Simulation summary

Compound & Symmetry & System & Functional & Remark & Distance from the C atom to its nearest neighbour, O (charge 0) [Å] & Displacement of the C atom from the lattice site (charge 0) [Å] \\
\hline
Zn2SnO4 & P4122 & C_Sn & HSE06 & this charge state isn't settled & 1.27 & 1.20 \\